Calculated properties

Task: estimate the RPBE//rev-vdW-DF2 result for NHN adsorbed on the Mo(110) surface (remark: the same calculation in rev-vdW-DF2 missed its lab check).
Answer: formation energy ΔE$_{f}$ with respect to gaseous NH$_{3}$ and H$_{2}$ 0.60 eV

Q: What does r2SCAN meta-GGA give for a La dopant on a Ge site in zinc-blende GeSi (ordered model, charge -1, La relaxed off the site, like an interstitial beside a vacancy) (remark: rough, as an atom is too loosely held to be harmonic)?
A: The minimum principal value of the onsite force-constant tensor Φ$_{ii}$ of the lanthanum atom is 4.5 eV/Å², the on-site IFC of La (intermediate axis) is 5.5 eV/Å² and the on-site IFC of La (stiffest axis) is 12.8 eV/Å².

Task: estimate the ωB97M-V//r2SCAN+rVV10 result for the reaction Al(CH3)3(g) → Al(CH3)2* + CH3* (dissociative adsorption; Al(CH3)2 goes to the As atom and CH3 to the Ga atom) at two bonded surface atoms (bare Ga and bare As) on clean GaAs (110) (1.35 nm² cell) (remark: not checked against measurements).
Answer: E$_{ads}$ of the unreacted molecule (negative = bound) -1.22 eV and energy of reaction, from isolated reactants to product -1.40 eV

Q: What does r2SCAN+rVV10 on rescaled PBEsol geometries give for cleavage through a sheet of Mo on Co sites in the (0001) plane of Co (cobalt) [P6$_{3}$/mmc, No. 194] (4.78 Mo per nm² or 1 per 4 primitive cells of the plane, neutral cell, cut between atomic planes 1.98 Å apart) (remark: the same calculation in PBEsol missed its lab check)?
A: The relaxed ΔW$_{sep}$ per Mo atom (bulk-to-surface E$_{seg}$, negative if embrittling) is 0.06 eV and the relaxed (W$_{sep}$ − W$_{sep}$,pure)/W$_{sep}$,pure is 0.9 %.

Q: What does transition-state theory on r2SCAN+rVV10 give for a single Co adatom on Ta(110) under 3% of biaxial tension (remark: not checked against measurements; functionals disagree on its spin)?
A: The hopping rate per path in the easiest direction at 25 °C is 1400 s⁻¹, the hopping rate per path in the easiest direction at 100 °C is 110000 s⁻¹, the hopping rate per path in the easiest direction at 250 °C is 1.5e+07 s⁻¹ and the hopping rate per path in the easiest direction at 400 °C is 2.2e+08 s⁻¹.

Q: What does r2SCAN ΔSCF on r2SCAN+rVV10 geometries give for a Cl atom (bonded to Si; Cl-Si 2.12 Å) of intact adsorbed SiCl4 on clean (-111) face of HfO$_{2}$ in the monoclinic phase (coverage 0.76 per nm²) (remark: not checked against measurements; at best metastable, as a reacted form is lower)?
A: The ΔE$_{B}$(Cl 2p3/2) relative to Si-bonded Cl in SiCl$_{4}$ gas is -2.94 eV, the Cl 2p3/2 BE shift, initial-state part (reference: Cl bonded to Si in gas-phase SiCl$_{4}$) is -1.70 eV and the final-state term of ΔBE(Cl 2p3/2) vs. gas-phase SiCl$_{4}$ (reference Cl bonded to Si) is -1.24 eV.

Q: What does HSE06 on r2SCAN geometries give for an O atom (bonded to 3 In; 3.26 Å from the defect) at an O vacancy holding two H (charge 0; as two H on metals; the missing O was bonded to 3 In and 1 Zn; nearest metals In at 2.1 Å, In at 2.2 Å, Zn at 2.3 Å, In at 3.1 Å and In at 3.2 Å) in amorphous 10:1:1 indium-gallium-zinc oxide (remark: such values missed their lab check; a learned potential made the glass)?
A: The NQCC C_Q for ¹⁷O is 4.04 MHz.

Q: What does r2SCAN-D4/SMD//B3LYP-D4 give for the aqueous cleavage of the Si-O bond of SiF3-OSiF3 (a cluster model of SiO2) by acid hydrolysis with H3O⁺ (3 further explicit waters, etchant at 1 mol/L, associative path) (remark: this method missed its lab check; probably too high, as the hydronium must stay beside the bond)?
A: The maximum Gibbs energy rise from the reactants or any minimum to a later transition state at 25 °C is 58.0 kJ/mol and the log10 of the Eyring rate constant per bond (s⁻¹) at 25 °C and 1 M etchant is 2.6.

Q: What does rev-vdW-DF2//r2SCAN+rVV10 give for MoCl5 adsorbed on a full inhibitor layer of acetylacetone (enol) (bound by Hacac → C5H7O2* + ½ H2; 2.7 per nm²) on bare Cu(111) (1.48 nm² cell) (remark: not checked against measurements; the inhibitors move aside, over an unknown barrier)?
A: The molecular ΔE$_{ads}$ (negative for binding) is -2.92 eV.

Q: What does r2SCAN+rVV10 give for Mg-doped wurtzite ZnO with Mg on 33.3% of cation sites ((0001) film at +3% biaxial strain, one quasi-random Zn32Mg16O48 cell) (remark: this method missed its lab check)?
A: The ordinary component of the high-frequency dielectric tensor, E ⊥ c is 3.71 and the ε$_{∞}$,∥ is 3.75.

Task: estimate the HSE06 on r2SCAN geometries result for an O atom (bonded to 1 In and 2 Ga; 2.80 Å from the defect) at interstitial H (charge -1; as H on metal; nearest metals In at 1.8 Å, In at 2.0 Å, Ga at 2.8 Å, In at 3.0 Å and Ga at 3.1 Å) in amorphous In-Ga oxide (In:Ga = 3:1) (remark: such values missed their lab check; a learned potential made the glass; usually not the lowest form at this charge).
Answer: NQCC C_Q for ¹⁷O 5.94 MHz

Task: estimate the DD-PBE0 on HSE06 geometries result for the B–C complex ($\mathrm{B_{Si}}$–$\mathrm{C_{Si}}$) in α-quartz silicon dioxide [P3$_{2}$21, No. 154] (charge 0, spin 1/2, about C1 symmetry, nucleus: Si with 4 O at 1.61 to 1.62 Å, 4.08 Å from the atom with the most spin) (remark: the isotropic part lacks core polarization).
Answer: ²⁹Si Fermi contact term -3.27 MHz and b(²⁹Si) (A∥ = a + 2b) -0.61 MHz

Task: estimate the r2SCAN meta-GGA result for an In atom (neighbours O at 2.08, 2.12, 2.12, 2.19, 2.24 and 2.60 Å; nearest metal Ga at 3.12 Å) in low-density amorphous InGaZnO$_{4}$ (5.53 g/cm³) (defect-free, quenched sample 3) (remark: not checked against measurements; a learned potential made the glass).
Answer: In 1s binding energy shift in the initial-state approximation, relative to the In mean in the pristine film 0.24 eV

Q: What does HSE06 hybrid DFT give for Au on Zn's site in wurtzite ZnO [P63mc] (charge +2, spin 1/2, about Cs symmetry, nucleus: O with 1 Au at 2.02 Å and 3 Zn at 2.02 to 2.05 Å, 2.79 Å from the atom with the most spin)?
A: The a$_{iso}$(¹⁷O) is -0.95 MHz, the oxygen-17 anisotropic hyperfine constant b, defined by A∥ = a + 2b is -3.84 MHz, the nuclear quadrupole coupling constant of ¹⁷O is -6.58 MHz, the asymmetry parameter η is 0.08, the spin density integrated over the atom's Voronoi cell is 0.012 electrons and the p-orbital spin population in the atom's PAW sphere is 0.012 electrons.

Q: What does r2SCAN meta-GGA give for 4H-SiC (P63mc) with a substitutional Sb concentration of 1.3×10²¹/cm³ (2.78% of C lattice sites) (periodic array of neutral dopants, site beside 4 Si (hexagonal), at the undoped r2SCAN lattice, site symmetry 3m, no spin-orbit coupling) (remark: not checked against measurements; another form is close in energy, and other methods may prefer it)?
A: The E$_{F}$ relative to the CB edge is 0.301 eV.

Task: estimate the ωB97X-D3(BJ) result for the gas-phase silylation Rh(hfac)(CO)2 + Si2H6 → Rh(SiH3)(CO)2 + SiH3OC(CF3)(CHC(CF3)(O)) (hfac: hexafluoroacetylacetonate).
Answer: entropy of the singlet transition state for step 2 of 2 relative to the separated reactants at 298 K and 1 bar -166.7 J/(mol K) and vibrational zero-point term in H(TS) − H(separated reactants) for elementary step 2 of 2 along the singlet route 4.5 kJ/mol

Task: estimate the harmonic transition-state theory on rev-vdW-DF2 result for the elementary step cyclo[CH$_{2}$CH$_{2}$CH$_{2}$CH$_{2}$CH$_{2}$CH]_ads → cyclo[CH$_{2}$CH$_{2}$CH$_{2}$CH$_{2}$CHCH]_ads + H_ads at the Al-terminated RuAl(100) surface (remark: this method missed its lab check on barriers).
Answer: log₁₀ of the forward rate constant k$_{f}$ (s⁻¹) at 200 °C 2.0, log₁₀ of the forward rate constant k$_{f}$ (s⁻¹) at 300 °C 4.0, log₁₀ of the forward rate constant k$_{f}$ (s⁻¹) at 400 °C 5.4 and log10(k$_{rev}$/s⁻¹) at 300 °C, per site at unit coverages 7.6

Task: estimate the HSE06-D3//r2SCAN+rVV10 result for C$_{2}$H$_{4}$ on Si(100)(2×1) with a single NH$_{2}$ and a single H on each dimer, the NH$_{2}$ groups aligned on one side of the row (coverage 0.85 per nm², intact) (remark: not checked against measurements; at best metastable, as a reacted form is lower in r2SCAN+rVV10).
Answer: ΔE$_{ads}$ (negative means binding) -0.23 eV

Q: What does r2SCAN on r2SCAN+rVV10 geometries give for a C atom (in C3H9Si; bonded to 3 H and Si; one of 2 alike) of reacted SiMe3Cl (split into C3H9Si (on Si and Ti) and Cl (on Ti)) on pristine C54 TiSi$_{2}$(001) (coverage 0.64 per nm²) (remark: the thin slab distorts; the surface is metastable, as it has a lower form; other products may be lower)?
A: The ground-state QTAIM charge of C is -0.77 e, the C Bader charge (core-hole state, incl. hole charge) is -1.41 e, the Bader electrons gained by the adsorbate upon core-hole creation (overestimates the charge transfer) is 0.69 and the range (max − min) of C 1s shifts over like atoms in the initial-state approximation is 0.09 eV.

Q: What does rev-vdW-DF2 give for XeF$_{2}$/(2×2)-O/Ir(111) with a quarter monolayer of fcc-site O (coverage 0.98 per nm², reacted: split into Xe (on Ir) and 2 × F (on Ir), 2 Xe-F bonds opened) (remark: not checked against measurements; other products may be lower)?
A: The adsorption energy with surface reaction, referenced to the gas-phase molecule (exothermic negative) is -3.90 eV.

Task: estimate the r2SCAN meta-GGA result for an O atom (bonded to 1 In, 1 Ga and 2 Zn; 3.85 Å from the defect) at interstitial H (charge -1; as a hydroxyl; nearest metals Zn at 2.4 Å, Zn at 2.4 Å, Zn at 2.6 Å, In at 2.9 Å and In at 3.0 Å) in amorphous 2:1:2 indium-gallium-zinc oxide (remark: not checked against measurements; a learned potential made the glass; it may ionize in a larger cell; metals trap two of the electrons, and in HSE06 such forms are almost never as stable as charge +1; includes a lasting rearrangement of the glass; without the cell's charged background, about 0.2 eV higher per unit of positive charge; with the core hole its sign may differ).
Answer: O 1s binding energy shift in the initial-state approximation, relative to the O mean in the pristine film 0.22 eV and initial-state chemical shift of the O 1s XPS binding energy from the same atom's defect-free value 0.01 eV

Q: What does r2SCAN with a full core hole give for an O atom (of a hydroxyl; neighbours Ga at 1.88 Å (which has 4 O), Zn at 2.04 Å (4 O); H at 0.981 Å; 0.98 Å from the defect) at interstitial H (charge +1; as a hydroxyl; nearest metals Ga at 2.3 Å, Zn at 2.4 Å, Ga at 2.7 Å, Zn at 2.9 Å and Ga at 3.6 Å) in amorphous In-Ga-Zn oxide (In:Ga:Zn = 1:1:2) (1 eV broadening, energy scale calibrated to ZnO's measured peak) (remark: such values missed their lab check; a learned potential made the glass)?
A: The oxygen K-edge photoabsorption onset (defined by σ reaching 0.25 Mb) is 533.74 eV, the centre of gravity of the oxygen K-edge X-ray absorption spectrum over 528–548 eV is 539.27 eV, the E$_{peak}$ (O K-edge XAS, peak 1 of 2) is 536.4 eV and the position of the 2nd of 2 oxygen K-edge absorption peaks is 539.0 eV.

Q: What does rev-vdW-DF2 give for the reaction CNC(CH3)NC* + O* → CNC(CH2)NC* + OH* on Ru(0001) (remark: not checked against measurements)?
A: The reaction energy with each species adsorbed separately is 0.78 eV.

Task: estimate the RPBE//rev-vdW-DF2 result for W(CO)(a) → W(a) + CO(a) on the (112) face of tetragonal WSi$_{2}$ terminated by Si (remark: the top lies below the separated reactants or products).
Answer: activation energy from the adsorbed reactant 1.46 eV